Computed values

With DFT (r2SCAN), we obtain for Nb4Pd5 in I4/mmm, no. 139 a density of states within about 0.4 eV of the Fermi level of 0.783 states/eV per atom.
With HISS, we obtain for Br substituting for Te in Sc3PTe in P21/m (1 in 6) a density of states within about 0.4 eV of the Fermi level of 0.514 states/eV per atom.